We ran MACE-MPA-0 (machine-learned potential) on monoclinic SbTaO₄ [Pc, monoclinic] and found that its Debye temperature from elastic constants is 342.0 K. When orthorhombic BaSrSnTiO₆ [Pmm2, orthorhombic] is calculated with GGA-PBE, the Debye temperature from elastic constants is 509.8 K. When rhombohedral ScAl₂BiO₆ [R3, rhombohedral] is calculated with MACE-MPA-0 (machine-learned potential), the Debye temperature from elastic constants is 557.1 K. We ran GFN1-xTB (tight binding) on SnSiGe2 [Cm] and found that its Debye temperature from elastic constants is 286.4 K. We ran PET-OMAD-S+D3(BJ) (machine-learned potential) on cubic ordered Sc₀.₇₅Al₀.₂₅N [Pm3̄m, cubic] and found that its Debye temperature from elastic constants is 955.3 K. When orthorhombic CdZnGeO₄ [Pmma, orthorhombic] is calculated with MACE-MPA-0 (machine-learned potential), the Debye temperature from elastic constants is 427.8 K. When tetragonal ordered Zn₀.₅Hg₀.₅Te [P4̄m2, tetragonal] is calculated with RPBE, the Debye temperature from elastic constants is 167.5 K. We ran rigid-ion Morse (force field) on monoclinic ordered Mg₂.₅Zn₀.₅SiO₅ [C2/m, monoclinic] and found that its Debye temperature from elastic constants is 684.5 K. We ran SevenNet-0 (machine-learned potential) on LaYNb2O8 [C2] and found that its Debye temperature from elastic constants is 365.4 K. When cubic Al₄CoRu₃ [Im3̄m, cubic] is calculated with r²SCAN, the Debye temperature from elastic constants is 558.3 K. We ran PET-MAD-S 1.6 (machine-learned potential) on monoclinic ordered Sn₀.₂₅Si₀.₇₅ [C2/m, monoclinic] and found that its Debye temperature from elastic constants is 399.8 K. We ran GGA-PBEsol on orthorhombic ordered ThSi₀.₅Ge₀.₅ [Pmc2₁, orthorhombic] and found that its Debye temperature from elastic constants is 232.1 K. When tetragonal ordered Al₀.₅Ga₀.₅Sb [P4̄m2, tetragonal] is calculated with PBE+D3, the Debye temperature from elastic constants is 273.0 K. When TiTa3O8 [P2/m] is calculated with PET-OMat-S (machine-learned potential), the Debye temperature from elastic constants is 508.3 K. We ran MACE-MPA-0 (machine-learned potential) on monoclinic ordered Sn₀.₅Ge₀.₅Te₀.₂₅Se₀.₇₅ [Cm, monoclinic] and found that its Debye temperature from elastic constants is 167.0 K. When rhombohedral ordered Na₀.₅Li₀.₅NbO₃ [R3, rhombohedral] is calculated with PET-OMat-S (machine-learned potential), the Debye temperature from elastic constants is 410.9 K. We ran GGA-PBE on monoclinic MgSiO₃ (magnesium metasilicate) [C2/m, monoclinic] and found that its Debye temperature from elastic constants is 650.9 K. In the lab, MgSiO3 (enstatite, Pbca) shows a Debye temperature of 731 K (from elastic constants, from room-temperature mean sound velocity). When triclinic ordered K₀.₅Na₀.₅Li₃PbO₄ [P1, triclinic] is calculated with GGA-PBEsol, the Debye temperature from elastic constants is 361.4 K. When AlInP2 [P-4m2] is calculated with LDA, the Debye temperature from elastic constants is 380.7 K. When tetragonal Mn₂FeCo₅ [I4/mmm, tetragonal] is calculated with MEAM (force field), the Debye temperature from elastic constants is 350.0 K. When trigonal ordered MgSn₀.₇₅Si₀.₂₅N₂ [P3m1, trigonal] is calculated with PET-OMAD-S+D3(BJ) (machine-learned potential), the Debye temperature from elastic constants is 471.2 K. When ScAl2InN4 [Pmmm] is calculated with MACE-MPA-0+D3(BJ) (machine-learned potential), the Debye temperature from elastic constants is 777.6 K. When orthorhombic Si₃GeSn₂ [Imm2, orthorhombic] is calculated with GGA-PBEsol, the Debye temperature from elastic constants is 349.9 K. We ran SevenNet-0 (machine-learned potential) on monoclinic Na₄GeO₃ [Cc, monoclinic] and found that its Debye temperature from elastic constants is 339.2 K.